Simulation summary

Task: estimate the PET-OMat-S (machine-learned potential) result for monoclinic Ta2MoC3 (C2/m, No. 12) (-1.5% uniaxial strain along [001]).
Answer: E_strain 3.507 meV atom⁻¹ and uniaxial stress (tension positive) -6.841 GPa

Q: What does PET-OMat-S (machine-learned potential) give for GeSn5N8 (F-43m) (-3% uniaxial strain along [001])?
A: The E_strain is 7.187 meV atom⁻¹ and the uniaxial stress (tension positive) is -5.805 GPa.

Q: What does LDA give for orthorhombic WMoO6 (Pmm2, No. 25) (-1.5% biaxial strain in the (001) plane)?
A: The E_strain is 9.540 meV atom⁻¹ and the average in-plane stress (σ_xx + σ_yy)/2 (tensile > 0) is -7.317 GPa.

Task: estimate the PBEsol result for 4H diamond (C) (+1.6% uniaxial strain along [0001], other dimensions held).
Answer: E_strain 5.415 meV atom⁻¹ and uniaxial stress (tension positive) 19.33 GPa

Q: What does r2SCAN give for rhombohedral ScGaN2 (R-3m, No. 166) (+1% biaxial strain in the (10-10) plane, other dimensions held)?
A: The E_strain is 3.329 meV atom⁻¹ and the average in-plane stress (σ_xx + σ_yy)/2 (tensile > 0) is 5.247 GPa.

Q: What does PET-OMat-S (machine-learned potential) give for monoclinic MgCdCu2O4 (Pm, No. 6) (+1.2% shear strain between [010] and [100])?
A: The E_strain is 0.155 meV atom⁻¹ and the shearing stress is 0.294 GPa.

Task: estimate the SevenNet-0 (machine-learned potential) result for NiAs-type CrTe (P63/mmc) (-2% biaxial strain in the (0001) plane).
Answer: E_strain 4.374 meV atom⁻¹ and average in-plane stress (σ_xx + σ_yy)/2 (tensile > 0) -1.314 GPa

Q: What does rigid-ion Morse (force field) give for clinopyroxene MgGeO3 (C2/c) (+4.5% uniaxial strain along [001], other dimensions held)?
A: The E_strain is 11.39 meV atom⁻¹ and the uniaxial stress (tension positive) is 6.490 GPa.

Q: What does rigid-ion Morse (force field) give for tetragonal Ba3ZrSn2O9 (P4/mmm, No. 123) (+2.4% biaxial strain in the (001) plane)?
A: The E_strain is 15.94 meV atom⁻¹ and the average in-plane stress (σ_xx + σ_yy)/2 (tensile > 0) is 7.063 GPa.

Task: estimate the PBE result for tetragonal InAlP2 (P-4m2, No. 115) (+2% uniaxial strain along [001]).
Answer: E_strain 2.018 meV atom⁻¹ and uniaxial stress (tension positive) 1.390 GPa

Task: estimate the Stillinger-Weber (force field) result for cinnabar-phase CdTe (-0.75% biaxial strain in the (0001) plane).
Answer: E_strain 0.436 meV atom⁻¹ and average in-plane stress (σ_xx + σ_yy)/2 (tensile > 0) -0.287 GPa

Q: What does MACE-MPA-0 (machine-learned potential) give for 2H-CuInO2 (P63/mmc, No. 194) (-2.4% biaxial strain in the (0001) plane)?
A: The E_strain is 8.784 meV atom⁻¹ and the average in-plane stress (σ_xx + σ_yy)/2 (tensile > 0) is -4.254 GPa.

Task: estimate the PET-MAD-S 1.6 (machine-learned potential) result for trigonal Hf3W3Zr2C4 (P3m1, No. 156) (+3.6% biaxial strain in the (0001) plane).
Answer: E_strain 42.10 meV atom⁻¹ and average in-plane stress (σ_xx + σ_yy)/2 (tensile > 0) 12.10 GPa

Q: What does PBE give for orthorhombic AuCuSn2 (Imm2, No. 44) (-3% biaxial strain in the (100) plane)?
A: The E_strain is 14.43 meV atom⁻¹ and the average in-plane stress (σ_xx + σ_yy)/2 (tensile > 0) is -3.602 GPa.

Q: What does PBEsol give for monoclinic In6P5Sb (Cm, No. 8) (+1% uniaxial strain along [100])?
A: The E_strain is 0.472 meV atom⁻¹ and the uniaxial stress (tension positive) is 0.570 GPa.

Q: What does MACE-MPA-0+D3(BJ) (machine-learned potential) give for hexagonal WMoSe2Te2 (P-6m2, No. 187) (-1.2% biaxial strain in the (0001) plane)?
A: The E_strain is 3.406 meV atom⁻¹ and the average in-plane stress (σ_xx + σ_yy)/2 (tensile > 0) is -2.045 GPa.

Task: estimate the PBE+D3(BJ) result for Al5P4As (I-4) (-2.4% uniaxial strain along [001]).
Answer: E_strain 2.959 meV atom⁻¹ and uniaxial stress (tension positive) -1.838 GPa

Q: What does PBE give for orthorhombic W2TeO9 (Cmmm, No. 65) (+4.5% shear strain between [100] and [001])?
A: The E_strain is 5.796 meV atom⁻¹ and the shearing stress is 2.717 GPa.

Task: estimate the r2SCAN result for monoclinic TiGeSiO6 (P2, No. 3) (-1% uniaxial strain along [010]).
Answer: E_strain 0.366 meV atom⁻¹ and uniaxial stress (tension positive) -0.623 GPa

Task: estimate the PBE result for tetragonal Zn4SSe2Te (I-4, No. 82) (+2.25% uniaxial strain along [100], other dimensions held).
Answer: E_strain 2.643 meV atom⁻¹ and uniaxial stress (tension positive) 1.716 GPa

Q: What does r2SCAN give for monoclinic In6Se7 (P21/m, No. 11) (+2% uniaxial strain along [100], other dimensions held)?
A: The E_strain is 2.210 meV atom⁻¹ and the uniaxial stress (tension positive) is 1.332 GPa.

Q: What does r2SCAN give for α-quartz-type AlPO4 (-2.4% biaxial strain in the (11-20) plane)?
A: The E_strain is 5.043 meV atom⁻¹ and the average in-plane stress (σ_xx + σ_yy)/2 (tensile > 0) is -2.225 GPa.

Q: What does PBE give for rhombohedral GeSb2Te4 (+3.6% shear strain between [11-20] and [1-100])?
A: The E_strain is 2.065 meV atom⁻¹ and the shearing stress is 0.554 GPa.

Q: What does PET-OMAD-S (machine-learned potential) give for orthorhombic In4GaSb5 (Imm2, No. 44) (+1.2% uniaxial strain along [001])?
A: The E_strain is 0.544 meV atom⁻¹ and the uniaxial stress (tension positive) is 0.451 GPa.